Calculated properties

| formula | space group | case | functional | remark | result | experiment |
|---|---|---|---|---|---|---|
| AlMo2WN4 | P3m1, trigonal | - | rev-vdW-DF2 | doubtful: it includes the strain energy of another functional's geometry | ΔHf -0.59 eV/atom | - |
| MgCa2Ba(110) | P4/mmm, tetragonal | 8.3 Å slab | PBEsol | - | surface energy σ 0.45 J m⁻² | - |
| ordered MoSe1.5Te0.5 | C2/m, monoclinic | isolated sheet, 2-layer | vdW-DF-cx | - | electron affinity (EA) 3.79 eV | - |
| Ag2NaCl3 | I4/mmm, tetragonal | Se atom occupying a Cl lattice site (SeCl) (next to 5 Ag and 1 Na), 1/15 substitution | HSE06 | - | ΔE_sub 2.18 eV | - |
| WHfBaN4 | P21/m, monoclinic | - | DD-RSH-CAM | - | calculated widest DOS gap near the Fermi level EF 3.292 eV; calculated HOMO-LUMO gap 3.292 eV | - |
| Hf6CN5 | Cmmm, orthorhombic | - | r2SCAN | - | density of states within about 0.4 eV of the Fermi energy 0.253 states/eV per atom | - |
| CuMgP(11-20) | P63mc, hexagonal | 7.9 Å slab | vdW-DF2 | doubtful: it includes the strain energy of another functional's geometry | surface energy σ 0.35 J m⁻² | - |
| WO3 | R-3c | - | PBEsol | - | onset energy of strong light absorption (abs. coeff. 10/μm) 1.673 eV; reflectance R at λ = 589 nm 36.94 %; 589 nm refractive index 3.449; k (589 nm) 1.443; 193 nm refractive index 0.854; k (193 nm) 0.948 | WO3 (P21/c): refractive index 2.5 (single crystal, 298 K, mean of principal indices, modified Chaulnes method) |
| In5GaAl4P6Sb4 | Cm | - | r2SCAN | - | alloy formation enthalpy from the R3m parent compounds In3Al2P3Sb2 and Ga3Al2P3Sb2 13.23 meV per atom | - |
| Co3Zr2Si4 | Cmce, orthorhombic | - | PET-OMat-S (machine-learned potential) | - | softest optical mode frequency at q = 0 (negative if unstable) 80.20 1/cm | - |
| ordered Sn0.375Si0.125Ge0.5 | Amm2, orthorhombic | neutral Ge antisite on the Si site (GeSi), supercell size: 32 atoms, reference: pure elements | r2SCAN | - | E_f -0.21 eV | - |
| PTO | C2/c, monoclinic | Ge atom occupying a Pb lattice site (GePb) (site 2 of 2), 1/8 substitution | PBEsol | - | calculated widest DOS gap near the Fermi level EF 2.368 eV; calculated HOMO-LUMO gap 2.368 eV | - |
| kagome iron germanide | - | Cr atom occupying a Fe lattice site (CrFe), 1/18 substitution | HSE12 | doubtful | net μ_spin per cell 44.88 μ_B | - |
| PdCo5 | P4/mmm, tetragonal | - | AM05 | - | magnetic moment 1.41 Bohr magnetons per atom | - |
| Bi2Pd5Sr(001) | Immm, orthorhombic | 11.5 Å slab | r2SCAN | - | mean distance to the closest neighbouring atom 2.750 angstrom; film thickness measured between the outermost atomic centers 11.08 angstrom; closest atom–atom distance 2.673 angstrom | - |
| Ag2NiCo2Rh | P1, triclinic | - | HSE06 | - | density of states within about 0.4 eV of the Fermi energy 0.340 states/eV per atom; electron spin polarization in an energy window around EF -24.98 %; largest on-site spin moment 2.289 μ_B | - |
| SnY4N2S | P-6m2, hexagonal | neutral Y vacancy (VY) (site 1 of 2), periodic cell with 32 atoms | r2SCAN | - | density of states within about 0.4 eV of the Fermi energy 0.311 states/eV per atom | - |
| V3Pd5 | Cmmm | Nb substituting for V (next to 8 Pd and 4 V), 1 in 12 | r2SCAN+D3(BJ)-ATM | - | ΔE_sub -0.10 eV | - |
| Zn2NiCo(110) | Fm-3m, cubic | 6.0 Å slab | BEEF-vdW | - | magnetic moment 0.26 Bohr magnetons per atom | - |
| MoO2Cl2 | - | sheet | HSEsol | - | calculated widest DOS gap near the Fermi level EF 3.613 eV; calculated HOMO-LUMO gap 3.613 eV | - |
| Pd2Co5Fe3 | P3m1, trigonal | - | PBEsol | - | ΔHf 0.12 eV/atom | - |
| Zn5Ag2Au5 | C2/m, monoclinic | Co atom occupying an Au lattice site (CoAu) (next to 4 Ag, 2 Au and 6 Zn), 1/15 substitution | PBEsol | doubtful | density of states within about 0.4 eV of the Fermi energy 0.335 states/eV per atom | - |
| PtRh3Al4 | Im-3m | - | MACE-MPA-0 (machine-learned potential) | doubtful: the cell and its end members may not have kept one structure | alloy formation enthalpy from the Pm-3m parent compounds RhAl and PtAl 3.046 meV per atom | - |
| Ti3Ir2CuGaAl2 | Amm2 | neutral Ga-on-Ir antisite, 27-atom cell, from the pure elements | r2SCAN | - | E_f 1.64 eV | - |
| AgLa5Mg4 | P4/mmm, tetragonal | - | PBEsol | - | density of states within about 0.4 eV of the Fermi energy 1.017 states/eV per atom | - |
| pyrochlore-type indium disilicate | - | Re atom occupying an In lattice site (ReIn), 1/8 substitution | PBEsol | doubtful | net μ_spin per cell 0.111 μ_B; largest on-site spin moment 0.066 μ_B | - |
| lithium aluminum disulfide | R3m, rhombohedral | - | LDA | - | average volume per atom 16.7 Å^3/atom | - |
| GaAl2As3 | Cmc21 | - | r2SCAN | - | effective mass of electrons 0.29 m₀ | - |
| AgRhF4 | C2/c | - | HSE06 | - | calculated widest DOS gap near the Fermi level EF 3.030 eV; calculated HOMO-LUMO gap 3.030 eV | - |
| HfCu2S3(110) | C2/m, monoclinic | 3.6 Å slab | SOGGA | doubtful: it includes the strain energy of another functional's geometry | surface energy σ 0.54 J m⁻² | - |
| Zn3V2O8 | Cmce | C substituting for Zn (site 2 of 2), 1 in 6 | PBEsol0 | - | calculated HOMO-LUMO gap 2.902 eV | - |
| GaCr3C2 | P63/mmc, hexagonal | neutral C vacancy (VC), periodic cell with 48 atoms | r2SCAN | - | density of states within about 0.4 eV of the Fermi energy 0.486 states/eV per atom; electron spin polarization in an energy window around EF 42.36 %; net μ_spin per cell 40.83 μ_B; largest on-site spin moment 2.434 μ_B | - |